Calculated properties

According to PBE+D3(BJ), TaMo3S8 (Imm2) (+1% uniaxial strain along [010]) has a density of states N(E) averaged over approximately E_F ± 0.4 eV of 0.231 states/eV per atom, a strain-induced change in total energy of 0.229 meV/atom and a longitudinal stress in uniaxial tension (+) or compression (−) of 0.646 GPa.